Computed values

crystal & symmetry & functional & formation energy per atom [eV/atom] \\
\hline
O$_{12}$YZr$_5$ & P1 & r²SCAN & -3.58 \\